Task: estimate the PBEsol on HSE06 geometries result for the (C$_{\mathrm{i}}$ + Ga$_{\mathrm{Si}}$) complex in 4H-SiC (4H, Si(k) site, q = 0, S = 1/2, approx. Cs symmetry).
Answer: total net spin on carbon atoms 0.74 electrons, total net spin on gallium atoms 0.00 electrons and total net spin on silicon atoms 0.26 electrons

Task: estimate the rev-vdW-DF2 result for the reaction H2O2* → OOH* + H* on Rh(111) precovered with 1.9 (MeCp) per nm² (1.57 nm² cell) (remark: this method missed its lab check on clean surfaces' barriers; the clean surface's value is doubtful; the clean surface's cell may differ in width).
Answer: difference in gas-referenced transition-state energy between the covered and clean surfaces (covered − clean) -0.03 eV

Q: What does rev-vdW-DF2 give for the surface reaction NH$_{3}$* + F* ⟶ NH$_{2}$* + HF* on the Si/Ti-terminated Ti$_{5}$Si$_{3}$(0001) slab (remark: this method missed its lab check; the program warned about an electronic state)?
A: The energy barrier measured from the isolated adsorbed reactants is 2.12 eV.

Q: What does ωB97M-V//ωB97X-D3(BJ) give for ScBr$_{3}$ + SiCl(CH$_{3}$)$_{3}$ → ScBr$_{2}$Cl + SiBr(CH$_{3}$)$_{3}$ (gas-phase ligand exchange) (remark: not checked against measurements)?
A: The ΔH$_{rxn}$ at 298 K is 3.8 kJ mol⁻¹, the Gibbs free energy of reaction at 100 °C and 1 bar is -0.4 kJ mol⁻¹, the Gibbs free energy of reaction at 200 °C and 1 bar is -1.6 kJ mol⁻¹, the Gibbs free energy of reaction at 300 °C and 1 bar is -2.8 kJ mol⁻¹ and the Gibbs free energy of reaction at 400 °C and 1 bar is -4.1 kJ mol⁻¹.